Calculated properties

beta-Ga$_{2}$O$_{3}$, bismuth atom occupying a gallium lattice site, charge +1, spin 1/2, on the Ga site with 6 O at a mean 2.00 Å, about Cs symmetry, nucleus: Bi with 6 O at 2.14 to 2.25 Å, part of the defect and with the most spin by HSE06 (remark: the isotropic part lacks core polarization) -> isotropic ²⁰⁹Bi hyperfine coupling a 29941 MHz, axial ²⁰⁹Bi hyperfine coupling b (A∥ = a + 2b) -9.57 MHz